Computed values

When interstitial H in amorphous In-Zn oxide (In:Zn = 1:2) (156-atom sample no. 2, Fermi level at the conduction band minimum, against ½H2) is calculated with HSE (remark: a learned potential made the glass; the activation energy is too high, to judge by measurements; corrected for the glass's own relaxation), the lowest formation energy plus long-range migration barrier (charge +1) is -0.05 eV.
When low-density amorphous InGaZnO$_4$ (mass density 4.75 g/cm³) containing an H_i defect (sample #3 (168 atoms), Fermi level at the CBM, relative to ½H$_2$) is calculated with DD-PBE0 (remark: a learned potential made the glass; the activation energy is too high, to judge by measurements), the lowest formation energy plus long-range migration barrier (charge +1) is 1.12 eV.
When H_i defect in amorphous In-Ga-Zn oxide, cation ratio In:Ga:Zn = 4:1:1 (sample #3 (174 atoms), Fermi level at the CBM, relative to ½H$_2$) is calculated with DD-PBE0 (remark: a learned potential made the glass; the activation energy is too high, to judge by measurements), the lowest formation energy plus long-range migration barrier (charge +1) is 0.25 eV.
We ran HSE06 (relaxed in HSE06) on interstitial H in amorphous In-Ge oxide (In:Ge = 5:1) (155-atom sample no. 5, Fermi level at the conduction band minimum, against ½H2) (remark: a learned potential made the glass; the activation energy is too high, to judge by measurements on In-Ga-Zn oxides) and found that its lowest formation energy plus long-range migration barrier (charge +1) is -0.27 eV.